r²SCAN gives B_i in quartz (silicon(IV) oxide) [P3221, no. 154] (net spin 0 μB at charge +3 and 1 μB at charge +2) (remark: one charge is never the lowest (negative U); an unsure charge correction; one vibration describes it poorly; from an extrapolated curve; such values missed their lab check) a dimensionless Huang–Rhys coupling constant S for the defect relaxing in charge state +2 from its charge +3 geometry of 63.